First-principles data

Crystal; Space group; Theory; Result
tetragonal TiNb4Ir5; P4/mmm; r²SCAN; resistivity times mean free path along worst axis 11.2 ×10⁻¹⁶ Ω m²
tetragonal Sr2RuRhSi2; P-4m2; r²SCAN; "resistivity times mean free path along worst axis 28.1 ×10⁻¹⁶ Ω m²; spin polarisation of current 51 %"
tetragonal Y3Pd12Sb; P4/mmm; r²SCAN; resistivity times mean free path along worst axis 35.1 ×10⁻¹⁶ Ω m²
tetragonal TmPd2Si2; I4/mmm; r²SCAN; resistivity times mean free path along worst axis 14.4 ×10⁻¹⁶ Ω m²
Ti10GeBi6; P-31m; r²SCAN; "resistivity times mean free path along worst axis 38.0 ×10⁻¹⁶ Ω m²; spin polarisation of current -4 %"
orthorhombic Mg6IrBi2; Immm; r2SCAN+rVV10; resistivity times mean free path along worst axis 39.3 ×10⁻¹⁶ Ω m²
Y3AgAl2; P4/mmm; r²SCAN; resistivity times mean free path along worst axis 23.0 ×10⁻¹⁶ Ω m²
tetragonal LaAu4; I4/mmm; r²SCAN; resistivity times mean free path along worst axis 20.4 ×10⁻¹⁶ Ω m²
Sc5S6; C2/m; r²SCAN; resistivity times mean free path along worst axis 19.7 ×10⁻¹⁶ Ω m²
orthorhombic SrInGe; Pnma; r²SCAN; resistivity times mean free path along worst axis 77.1 ×10⁻¹⁶ Ω m²
tetragonal Ti5GeSb2; I4/mcm; r²SCAN; resistivity times mean free path along worst axis 28.5 ×10⁻¹⁶ Ω m²
orthorhombic MgPtAl3; Pnma; r²SCAN; resistivity times mean free path along worst axis 33.4 ×10⁻¹⁶ Ω m²
tetragonal Ca2NiAgN; P4/mmm; r²SCAN; resistivity times mean free path along worst axis 31.9 ×10⁻¹⁶ Ω m²
orthorhombic YIrZn; Pnma; r²SCAN; resistivity times mean free path along worst axis 24.4 ×10⁻¹⁶ Ω m²
Ti2GeH; I4/mcm; r²SCAN; resistivity times mean free path along worst axis 41.3 ×10⁻¹⁶ Ω m²
Y2NiAl2; Immm; r²SCAN; resistivity times mean free path along worst axis 29.2 ×10⁻¹⁶ Ω m²
tetragonal ScTiN2; P4/mmm; r²SCAN; resistivity times mean free path along worst axis 10.5 ×10⁻¹⁶ Ω m²
tetragonal Pa2MoSi2; P4/mbm; r²SCAN; resistivity times mean free path along worst axis 17.8 ×10⁻¹⁶ Ω m²
monoclinic CuNiCoO4; C2/m; r2SCAN+U; "resistivity times mean free path along worst axis 62.7 ×10⁻¹⁶ Ω m²; spin polarisation of current 100 %"
orthorhombic Rb2MnAlSe4; Fddd; r2SCAN+rVV10; "resistivity times mean free path along worst axis 177 ×10⁻¹⁶ Ω m²; spin polarisation of current 100 %"
orthorhombic LaAuSi; Immm; r²SCAN; resistivity times mean free path along worst axis 45.6 ×10⁻¹⁶ Ω m²
Ni2Ga3; P-3m1; r²SCAN; resistivity times mean free path along worst axis 18.8 ×10⁻¹⁶ Ω m²
HfWSi; Pnma; r²SCAN; resistivity times mean free path along worst axis 28.2 ×10⁻¹⁶ Ω m²
Zr5Pd; Cmmm; r²SCAN; resistivity times mean free path along worst axis 20.3 ×10⁻¹⁶ Ω m²